According to a learned potential, orthorhombic SrReO4 (Cmcm) has a height above the crystal of the lowest other structure that a search finds, as a learned potential, and not DFT, relaxes both of -20 meV per atom.